β-Al0.25In0.25Ga1.5O3/β-In0.25Ga1.75O3 on β-Ga2O3(−201) by a dielectric-dependent hybrid + SOC => CBM of β-In0.25Ga1.75O3 relative to β-Al0.25In0.25Ga1.5O3 -0.155 eV, calculated band gap of β-Al0.25In0.25Ga1.5O3 5.05 eV, calculated band gap of β-In0.25Ga1.75O3 4.87 eV
GaSb/Ga0.9375Al0.0625Sb heterojunction grown on GaSb(001) by HSE06 + SOC => CBM of Ga0.9375Al0.0625Sb relative to GaSb 0.0184 eV, VBM of GaSb relative to Ga0.9375Al0.0625Sb 0.0323 eV, calculated band gap of GaSb 0.589 eV, calculated band gap of Ga0.9375Al0.0625Sb 0.640 eV
GaAs/Al0.375Ga0.625As0.6875Sb0.3125 heterojunction grown on GaAs(001) by HSE06 + SOC => CBM of Al0.375Ga0.625As0.6875Sb0.3125 relative to GaAs 0.318 eV, VBM of GaAs relative to Al0.375Ga0.625As0.6875Sb0.3125 -0.298 eV, calculated band gap of GaAs 1.30 eV, calculated band gap of Al0.375Ga0.625As0.6875Sb0.3125 1.32 eV
Hg0.6875Cd0.3125S0.5Te0.5/MgTe heterojunction grown on Zn0.25Mg0.75Te(001) by HSE06 + SOC => CBM of MgTe relative to Hg0.6875Cd0.3125S0.5Te0.5 2.23 eV, VBM of Hg0.6875Cd0.3125S0.5Te0.5 relative to MgTe 0.565 eV, calculated band gap of Hg0.6875Cd0.3125S0.5Te0.5 0.226 eV, calculated band gap of MgTe 3.02 eV